* [RhCl(CO)₂]2 + O₂ + CH₃OH thermal ALD of Rh on an Rh(111) substrate, reactants dosed in the order listed, doses: 10 Pa for 2 s then 100 Pa for 10 s then 100 Pa for 10 s, with 5 s purges: a mean-field microkinetic model on rev-vdW-DF2 (worse than guessing on published processes) (remark: this model missed its lab check; the model has no sink for the precursor's carbon, so any that stays limits growth; the film may be impure; by-products leave only because the model's crowding weakens their binding; near this end, growth may be false, as it's under a layer whose volatility is assumed) ALD window lower temperature limit, 50–400 °C scan 225 °C
* thermal Ir ALD on Ir(211) (Ir(acac)3 + O₂), doses: 10 Pa for 2 s then 100 Pa for 10 s, with 5 s purges, acac: acetylacetonate: a mean-field microkinetic model on rev-vdW-DF2 (worse than guessing on published processes) (remark: this model missed its lab check; every site acts as a step edge in the model; the model has no sink for the precursor's carbon, so any that stays limits growth; crowding rests on a rough rule; rests on which adsorbates are assumed to crowd each other; the precursor may go on decomposing, so the real window may end far lower; the film may be impure) ALD window lower temperature limit, 50–400 °C scan 200 °C
* thermal ALD of Pt on Pt(111) from Pt(MeCp)(CH3)3, then O2, then H2, doses: 10 Pa for 2 s then 100 Pa for 10 s then 100 Pa for 10 s, with 5 s purges: a mean-field microkinetic model on rev-vdW-DF2 (worse than guessing on published processes) (remark: this model missed its lab check; the model has no sink for the precursor's carbon, so any that stays limits growth; the precursor may go on decomposing, so the real window may end far lower; the film may be impure) ALD window lower temperature limit, 50–400 °C scan 175 °C
* thermal ALD of W on W(110) using WCl₅ and SiH₄, doses: 10 Pa for 2 s then 100 Pa for 10 s, with 5 s purges: a mean-field microkinetic model on r2SCAN+rVV10//rev-vdW-DF2 (worse than guessing on published processes) (remark: this model missed its lab check; some by-products' volatility is assumed) ALD window lower temperature limit, 50–400 °C scan 400 °C, ALD process window, max. temperature (50–400 °C scanned) 400 °C
* thermal (non-plasma) ALD of Ni on Ni(111), a NiCp2 half-cycle followed by a HCOOH half-cycle, doses: 10 Pa for 2 s then 100 Pa for 10 s, with 5 s purges: a mean-field microkinetic model on optB88-vdW//rev-vdW-DF2 (worse than guessing on published processes) (remark: this model missed its lab check; the model has no sink for the precursor's carbon, so any that stays limits growth) ALD window lower temperature limit, 50–400 °C scan 350 °C
* thermal ALD TiSi₂ from TiCl₄ + SiH₄ + H₂ (in that order) on Si/Ti-terminated C54-TiSi₂(131), a < b < c convention, doses: 10 Pa for 2 s then 100 Pa for 10 s then 100 Pa for 10 s, with 5 s purges: a mean-field microkinetic model on rev-vdW-DF2 (worse than guessing on published processes) (remark: this model missed its lab check; some by-products' volatility is assumed; saturation is unsure, as dense layers rebuild the surface; by-products leave only because the model's crowding weakens their binding) ALD window lower temperature limit, 50–400 °C scan 400 °C, ALD process window, max. temperature (50–400 °C scanned) 400 °C